Simulation summary

Q: What does PET-OMAD-S (machine-learned potential) give for S₄SnTi (space group I4̄)?
A: The bulk modulus is 13 GPa.